First-principles data

crystal; theory; remark; energy of the segregated solute minus that at its most stable site in bulk Rh [eV]
F diffusion along the Σ5 (310)[001] symmetric tilt grain boundary in fcc Rh; DFT-r2SCAN; this method missed its lab check; -1.50